First-principles data

Crystal, Space group, Theory, Magnetic moment [μB per atom]
SnSe, P63mc, HSE06+D3, 0.00
monoclinic SnICl, P2₁/c, HSE06+D3, 0.00
RbTe, Pbam, r²SCAN, 0.00
rhombohedral Sr₃Cu₂As₂F₂, R3̄m, r²SCAN, 0.00
Hf2MoB2, Cmmm, r²SCAN, 0.00
orthorhombic AcBiBr, Cmcm, vdW-DF3-opt2, 0.00
monoclinic Cs₂LiPS₄, C2/c, r²SCAN, 0.00
triclinic KNO, P1̄, r²SCAN, 0.00
rhombohedral Ra₂BiTaO₆, R3̄, r²SCAN, 0.00
cubic Na₃HS, Pm3̄m, rev-vdW-DF2, 0.00
orthorhombic Ra₂Nb₂O₇, Cmc2₁, r²SCAN, 0.00
cubic Pd₂₆Al₂₇, Pm3̄m, r²SCAN, 0.00